Calculations on an O vacancy with added Cl near the interface of nitrided SiO2 on the polar faces of 4H-SiC (0.9 Å into the amorphous SiO2 from interface 1, the Si face, (0001), of 4H-SiC against nitrided SiO2) with HISS (remark: one site in one model; the same calculation in HSE06 missed its lab check) yield a position of the +1/0 charge transition level relative to the valence-band maximum of 4H-SiC of 3.04 eV and a position of the 0/-1 charge transition level relative to the valence-band maximum of 4H-SiC of 3.67 eV.